compound & space group & method & V/N [Å3/atom] \\
\hline
zirconium niobium nitride ZrNbN2 & No. 123 & optB88-vdW & 11.5 \\
SrB2SiO6 & No. 148 & DFT (PBEsol) & 10.1 \\